According to r2SCAN on r2SCAN+rVV10 geometries, a surface Ti atom (bonded to 5 O, and to F of the adsorbate; 0.8 Å below the adsorbate-free surface's top heavy atom) beside intact adsorbed CHF3 on bare anatase-phase TiO₂ (101) substrate (surface coverage 0.86 nm⁻²) has a Bader charge of Ti (ground state) of 2.29 e and a Bader charge of Ti (with the core hole, counting its charge) of 2.09 e.
At the DFT (r2SCAN) level, a Ti atom (bonded to 5 N at 2.05 to 2.25 Å and 1 Si at 2.87 Å; 1.9 Å from the defect's centre; in the electrode's outer plane against the amorphous SiO2) at an O vacancy (2.0 Å into the amorphous SiO2 from the electrode's outer plane) in a stack of MIM capacitor with TiN(001) electrodes, amorphous HfO₂ and amorphous SiO₂ dielectrics and 1.7 added O per nm² (remark: one small model of the interface; the stack has a lower, rebuilt form) shows a Bader charge of Ti (ground state) of 1.88 e.
At the r2SCAN on r2SCAN+rVV10 geometries level, a surface Ti atom (bonded to H and 9 Ti; level with the adsorbate-free surface's top heavy atom; one of 2 alike) beside reacted MeOH (split into CH3O (on Ti) and H (on Ti)) on bare (0001)-oriented titanium surface (surface coverage 0.84 nm⁻²) (remark: other products may be lower) shows a Bader charge of Ti (ground state) of -0.01 e, a Bader charge of Ti (with the core hole, counting its charge) of -0.56 e and a range of the initial-state Ti 2p3/2 shifts over the like atoms (highest less lowest) of 0.06 eV.